Simulation summary

Formula  System  Functional  Remark  Transition level above valence band of Si0.75Ge0.25 (0/-1) [eV]
silicon dangling bond with one germanium and two silicon neighbors close to the interface of nitrided SiO₂ on Si₀.₇₅Ge₀.₂₅(110) coherently strained to silicon  located in Si₀.₇₅Ge₀.₂₅, interface 2 at a distance of 1.0 Å  HISS  one site in one model; the same calculation in HSE06 failed its lab check on Si and SiC  0.97